Simulation summary

r²SCAN predicts that HfNiAuAl (space group P-3m1) has an average Bader volume of Hf of 13.9 Å3, an average Bader volume of Ni of 17.8 Å3, an average Bader volume of Au of 25.1 Å3 and an average Bader volume of Al of 8.2 Å3.
r²SCAN gives zinc pyroarsenate (Zn2As2O7) (space group C2/c) an average Bader volume of Zn of 9.7 Å3, an average Bader volume of As of 7.5 Å3 and an average Bader volume of O of 14.5 Å3.